First-principles data

According to PBE, orthorhombic BaTiSe₂H₂ (space group Pmm2) has a formation energy from the elements of -0.8 eV atom⁻¹.
According to SevenNet-0 (machine-learned potential), orthorhombic Cs₄HFI₂ (space group Cmmm) has a formation energy from the elements of -1.5 eV atom⁻¹.
According to WC, trigonal ordered Mg₀.₅Hg₀.₅Te (space group P3m1) has a formation energy from the elements of -0.5 eV atom⁻¹.
According to PET-OMAD-S (machine-learned potential), CsSr2AsI2 (space group P-6m2) has a formation energy from the elements of -1.5 eV atom⁻¹.
At the PBE level, rhombohedral LuGaAl₂S₆ (space group R3) shows a formation energy from the elements of -1.1 eV atom⁻¹.
According to SevenNet-l3i5 (machine-learned potential), cubic W₃GaC (space group Pm3̄m) has a formation energy from the elements of 0.2 eV atom⁻¹.
At the PBEsol level, orthorhombic Hg₂ZnSTe₂ (space group Imm2) shows a formation energy from the elements of -0.2 eV atom⁻¹.
At the PBEsol level, monoclinic ScIn₃Ga₂As₆ (space group Cm) shows a formation energy from the elements of -0.3 eV atom⁻¹.
According to PBE, rhombohedral GaAlPSb (space group R3m) has a formation energy from the elements of -0.3 eV atom⁻¹.
According to PBE, Cr2OSe (space group P-4m2) (spins ferromagnetic) (remark: doubtful: it includes the strain energy of another functional's geometry) has a formation energy from the elements of -0.6 eV atom⁻¹.
According to PBE, tetragonal Ca₄InBi (space group P4mm) has a formation energy from the elements of -0.5 eV atom⁻¹.
At the PBEsol level, hexagonal Ag₃Ni₃Sn₂ (space group P6̄m2) shows a formation energy from the elements of 0.0 eV atom⁻¹.